Computed values

ordered TaSi<sub>0.75</sub>Ge<sub>0.25</sub> (No. 12) was studied in PET-MAD-S 1.6 (machine-learned potential) (remark: without LO-TO splitting), where its highest-frequency Γ mode without LO–TO splitting equals 420 cm⁻¹.